formula & symmetry & case & theory & result & measured \\
\hline
TaTi$_2$C$_3$ & P$\bar{3}$m1 & - & optPBE-vdW & N(E) within ~0.4 eV of E$_F$ 0.263 states/eV per atom & - \\
Zr$_{10}$Ga$_3$Bi$_3$ & P$\bar{6}$2m & neutral point defect V$_{\mathrm{Zr}}$ (next to 2 Bi, 3 Ga and 10 Zr), cell size N$_{atoms}$ = 32 & HSE & N(E) within ~0.4 eV of E$_F$ 0.470 states/eV per atom & - \\
MnN & I4/mmm & - & AM05 & N(E) within ~0.4 eV of E$_F$ 0.561 states/eV per atom; largest atomic spin magnetic moment 2.887 μ_B & MnN (θ, tetragonally distorted rocksalt, I4/mmm): ordered moment 3.3 μB (for Mn, 298 K, neutron powder diffraction) \\
L12 Ni$_3$Ge & - & - & WC & N(E) within ~0.4 eV of E$_F$ 0.686 states/eV per atom & - \\
V16SiC4 & C2/m & neutral V vacancy (site 3 of 6), 42-atom cell & HSE & N(E) within ~0.4 eV of E$_F$ 0.493 states/eV per atom & - \\
Ca$_2$Rh$_4$InSb$_3$ & P$\bar{4}$m2 & neutral point defect V$_{\mathrm{Sb}}$ (4-fold site), cell size N$_{atoms}$ = 30 & HSE & N(E) within ~0.4 eV of E$_F$ 0.446 states/eV per atom & - \\
Sc$_4$ZrNi$_2$Bi & Fmmm & - & HSE12 & N(E) within ~0.4 eV of E$_F$ 0.480 states/eV per atom & - \\
AuCu$_3$Sn$_4$ & P$\bar{3}$m1 & neutral point defect Cu$_{\mathrm{Au}}$, cell size N$_{atoms}$ = 48 & r²SCAN & N(E) within ~0.4 eV of E$_F$ 0.324 states/eV per atom & - \\
Ag$_9$In$_5$ & P3m1 & point defect Cd$_{\mathrm{In}}$ (site 4 of 5), x_Cd = 20% & rev-vdW-DF2 & N(E) within ~0.4 eV of E$_F$ 0.318 states/eV per atom & - \\
Mg3Zr4 & P63/m & - & r²SCAN & N(E) within ~0.4 eV of E$_F$ 0.820 states/eV per atom & - \\
Y$_8$CTe$_3$S$_3$ & R$\bar{3}$m & point defect Se$_{\mathrm{S}}$, 1 of 6 replaced & GGA-PBEsol & N(E) within ~0.4 eV of E$_F$ 0.447 states/eV per atom & - \\
Mo$_2$Co$_3$NiSi$_6$ & Pm & - & r²SCAN & N(E) within ~0.4 eV of E$_F$ 0.440 states/eV per atom; enthalpy of mixing ΔH$_{mix}$ from the R3m end members MoNi$_2$Si$_3$ and MoCo$_2$Si$_3$ 10.88 meV/atom & - \\